In$_{3.5}$Ga$_{3.5}$Te$_{10}$ (R32, No. 155), random alloy | r2SCAN+rVV10 | mixing energy 4.9 meV/atom | ΔH$_{mix}$/[x(1 − x)] 0.048 eV per shared site | mass per unit volume 5.53 g cm⁻³ | departure of the cell volume from Vegard's law (positive if larger) 0.4 %
Co$_5$Al$_4$Ge (P4/mmm, No. 123), (100) surface, terminated by 5 Co, with Al$_4$Ge beneath | r2SCAN | work function Φ 4.32 eV